r2SCAN with HSE06's shift predicts that germanium-tellurium-selenium-sulfur glass (30 at.% Ge, 20 at.% Te, 5 at.% Se and 45 at.% S) (remark: a learned potential made the glass; this method failed a lab check: Tauc gap, between like materials) has a calculated Tauc gap of 1.28 eV.

r2SCAN+rVV10 gives Si32Mg5.2O50.3N12.6 glass (remark: a learned potential made the glass) a ρ of 2.570 g/cm^3, a Young's modulus of elasticity of 108 GPa, an average cation coordination of 4.03, a mean bond length ⟨d⟩ of 1.708 angstrom and an E_form of -2.52 eV/atom.

r2SCAN with HSE06's shift gives amorphous Si71B13Al8Ti8 oxide (remark: a learned potential made the glass) a calculated Tauc gap of 5.32 eV and a refractive index n at λ = 633 nm of 1.528.

r2SCAN gives IGTO glass (Ga:In:Sn = 87:7:6) (remark: a learned potential made the glass) an ε_s of 11.3.

r2SCAN with HSE06's shift gives silicon-arsenic-antimony-tellurium glass (19 at.% Si, 13 at.% As, 37 at.% Sb and 31 at.% Te) (remark: a learned potential made the glass; this method failed a lab check: Tauc gap, between like materials) a calculated Tauc gap of 0.533 eV.

r2SCAN with HSE06's shift gives B16.9Si14.9Ca6.5O61.7 glass (remark: a learned potential made the glass) a calculated Tauc gap of 7.16 eV and a refractive index n at λ = 633 nm of 1.542.

r2SCAN+rVV10 gives Si29.1B7Ba4.9O29.5N29.5 glass (remark: a learned potential made the glass) a ρ of 2.982 g/cm^3, a Young's modulus of elasticity of 94.4 GPa, an average cation coordination of 4.22, a mean bond length ⟨d⟩ of 1.918 angstrom and an E_form of -1.93 eV/atom.

r2SCAN gives Ga11.3Si9.9W7Zn7O64.8 glass (remark: a learned potential made the glass) an ε_s of 8.49.

r2SCAN+D3 predicts that silicon-arsenic-sulfur glass (20 at.% Si, 27 at.% As and 53 at.% S) (remark: a learned potential made the glass) has an E_form of -0.354 eV/atom.

r2SCAN with HSE06's shift gives germanium-tellurium-selenium-sulfur glass (22 at.% Ge, 28 at.% Te, 25 at.% Se and 25 at.% S) (remark: a learned potential made the glass; this method failed a lab check: Tauc gap, between like materials) a calculated Tauc gap of 1.24 eV.

r2SCAN with HSE06's shift gives (Al2O3)0.472(HfO2)0.374(La2O3)0.154 glass (remark: a learned potential made the glass) a calculated Tauc gap of 5.97 eV and a refractive index n at λ = 633 nm of 1.846.

r2SCAN+rVV10 gives carbon glass (density 3.324 g/cm³) (remark: a learned potential made the glass) a Young's modulus of elasticity of 883 GPa, an average coordination number Z of 3.89, a mean bond length ⟨d⟩ of 1.532 angstrom, an E_form of 0.592 eV/atom and a pressure (p) of 11 GPa.

r2SCAN with HSE06's shift predicts that amorphous La46Ta45Hf9 oxide (remark: a learned potential made the glass) has a calculated Tauc gap of 5.08 eV and a refractive index n at λ = 633 nm of 2.069.

HSE06 predicts that germanium-selenium-sulfur glass (29 at.% Ge, 45.4 at.% Se and 25.6 at.% S) (remark: a learned potential made the glass) has a calculated band gap excluding tail states of 2.44 eV.

r2SCAN with HSE06's shift predicts that amorphous Ta60Nb23La17 oxide (remark: a learned potential made the glass) has a calculated Tauc gap of 4.50 eV and a refractive index n at λ = 633 nm of 2.085.

r2SCAN with HSE06's shift gives silicon-tellurium-selenium glass (21 at.% Si, 27 at.% Te and 52 at.% Se) (remark: a learned potential made the glass) a refractive index n at λ = 1550 nm of 2.748.